Computed values

compound  space group  system  method  remark  result  measured
CdZn2STe2(11-20) surface  P3m1  6.4 Å thick film  HSE12  -  computed Eg 2.8 eV  -
Ti5In11  P4mm  substitutional mercury impurity at the indium site (site 1 of 7), site fraction 1/22  r2SCAN+SOC  doubtful: it includes the strain energy of another functional's geometry  substitution energy 0.2 eV  -
Hf2FePdCu2Al2  Pmm2  neutral aluminum vacancy, periodic cell with 32 atoms  DFT (PBEsol)  -  density of states within about 0.4 eV of the Fermi energy 0.587 states/eV per atom; cell spin magnetic moment 0.000 μ_B; maximum atom-resolved spin moment 1.285 μ_B  -
Tl5Br4I  C2/m  (100) surface, 13.5 Å film  mBEEF  -  valence band maximum below the vacuum level 5.9 eV  -
La2In  Pnma  -  BLYP  -  density of states within about 0.4 eV of the Fermi energy 1.202 states/eV per atom  -
Pu2O2S  P-3m1  neutral hydrogen interstitial, 30-atom supercell, referenced to the pure elements  DFT (PBEsol)  -  E_f 0.0 eV  -
Pd5Ag2(001) surface  C2/c  10.7 Å thick film  PET-MAD-S 1.6 (machine-learned potential)  -  surface energy σ 1.6 J/m²  -
Mg2Cd3S5  R3m  -  hybrid DFT (HSE06)  -  computed widest band gap in the vicinity of the Fermi level 2.700 eV; computed energy separation between the highest filled and lowest empty states 2.700 eV  -
InBr3  C2/m  2D sheet, 2 monolayers  PBEsol+D3(BJ)  -  valence band maximum below the vacuum level 7.3 eV  -
HfTi2In  P4/mmm  substitutional lead impurity at the indium site, site fraction 1/8  r2SCAN+rVV10  -  substitution energy 0.4 eV  -
Co2AgCu2  R-3m  -  DFT (r2SCAN)  -  a 2.604 angstrom; lattice constant c 31.84 angstrom  -
LaCoAl  P21/c  -  DFT (PBEsol)  -  heat of formation -0.4 eV/atom  -
YAu2Al4Si  P4/nmm  -  r2SCAN+D3(BJ)-ATM+SOC  -  density of states within about 0.4 eV of the Fermi energy 0.201 states/eV per atom  -
SrPt2Zn4  P4_2/mnm  -  DFT (PBEsol)  -  compression modulus 102 GPa  -
Ca3Bi2Sb  P63/mcm  -  DFT (PBEsol)  without LO-TO splitting  highest-frequency Γ mode without LO–TO splitting 179 cm-1  -
LuFe4Al8  I4/mmm  neutral Al vacancy (14-fold site), 26-atom cell, from the pure elements  PET-OMat-S (machine-learned potential)  -  E_f 2.1 eV  -
La2MnPt4Si3  P-4m2  -  PBEsol+DMFT  not the ground state  largest paramagnetic-state d-shell local moment at long times 3.575 μ_B; max. instantaneous d moment 3.727 μ_B  -
Se(111) surface  Pm-3m  9.7 Å thick film  hybrid DFT (HSE06)  doubtful: it includes the strain energy of another functional's geometry  surface energy σ 0.1 J/m²  Se (P3121): mean surface energy = 0.291 J/m² (sessile drop)
Rh3Cu  R-3m  (10-10) surface, 7.7 Å film  hybrid DFT (HSE06)  doubtful: it includes the strain energy of another functional's geometry  surface energy σ 2.3 J/m²  -
FrCoBr3  P6_3/mmc  neutral cobalt vacancy, periodic cell with 30 atoms  DFT (PBEsol)  doubtful: the moment doesn't fit the electron count, so bands are partly filled on this k-mesh  density of states within about 0.4 eV of the Fermi energy 0.822 states/eV per atom; spin polarization P close to the Fermi level -47.43 %; cell spin magnetic moment 16.55 μ_B; maximum atom-resolved spin moment 2.517 μ_B  -
Ga2GeO5  Pnnm  substitutional chromium impurity at the germanium site, site fraction 1/4  DFT (PBEsol)  -  cell spin magnetic moment 2 μ_B; maximum atom-resolved spin moment 1.564 μ_B  -
fergusonite YNbO4  C2/c  Sr substituting for Y, 1 in 8  hybrid DFT (HSE06)  doubtful: it includes the strain energy of another functional's geometry  substitution energy 5.7 eV  -
YGaGe  P3m1  -  SevenNet-l3i5 (machine-learned potential)  -  cell volume per atom 21 Å³ per atom  -
TiPt4Se10  P-3m1  substitutional aluminum impurity at the platinum site (site 1 of 2), site fraction 1/12  r2SCAN+D3(BJ)-ATM  -  density of states within about 0.4 eV of the Fermi energy 0.226 states/eV per atom  -